{"compound": "MgZnO2", "system": "(001) film, about 12 Å thick ({110} on the underlying cubic axes), with Cu for the outermost Zn", "method": "DFT (LDA)", "remark": "doubtful: the run may have ended in a false, metastable or unconverged electronic or spin state", "net magnetization [μB/atom]": 0.00}
{"compound": "AsCu₂O₄", "space_group": "I4₁/amd", "system": "Sn at the As position (Sn(As)), substituted fraction x = 1/4", "method": "DFT-PBEsol", "DOS within ~0.4 eV of E_F [states/eV per atom]": 0.325, "DOS spin polarization near E_F [%]": -61.45, "total magnetic moment per cell [μ_B]": 4.992, "maximum local spin moment [μ_B]": 0.439}
{"compound": "ε-FeSi-type NiSi", "system": "Pb at the Ni position (Pb(Ni)), dopant: Pb, 6.25%", "method": "WC", "DOS within ~0.4 eV of E_F [states/eV per atom]": 0.347}
{"compound": "hexagonal H₃O₃Y", "system": "(0001) surface plane, slab thickness = 8.7 Å", "method": "DFT-HSE06", "surface energy per unit area [J/m2]": 0.60}
{"compound": "AlB₃N₂P₂", "space_group": "Cm", "system": "two-dimensional structure, 2 layers thick", "method": "HSE06+D3", "absorbed-to-incident intensity ratio I_abs/I_0 at 589 nm (free-standing film) [%]": 0.000, "absorbed-to-incident intensity ratio I_abs/I_0 at 193 nm (free-standing film) [%]": 21.92}
{"compound": "Ba₂FeO₆Ru", "space_group": "Fm-3m", "system": "Ir at the Fe position (Ir(Fe)), substituted fraction x = 1/4", "method": "DFT-r2SCAN", "remark": "not the ground state", "DOS within ~0.4 eV of E_F [states/eV per atom]": 0.193, "DOS spin polarization near E_F [%]": 10.29, "total magnetic moment per cell [μ_B]": 26.14, "maximum local spin moment [μ_B]": 3.976}
{"compound": "ordered AlAs₀.₇₅Sb₀.₂₅", "space_group": "Cm", "system": "In at the Al position (In(Al)) (site 3 of 6), substituted fraction x = 1/24", "method": "DFT-HSE06", "remark": "doubtful: it includes the strain energy of another functional's geometry", "substitution energy E_sub [eV]": 0.35}
{"compound": "LiNb₄O₆", "space_group": "Pmmm", "system": "neutral Li-on-Nb antisite (Li(Nb)) (site 3 of 3), 33 atoms/cell", "method": "r2SCAN+SOC", "remark": "doubtful: the average over energy may be far from the value at the Fermi level itself, and can even change the other way", "DOS within ~0.4 eV of E_F [states/eV per atom]": 0.184}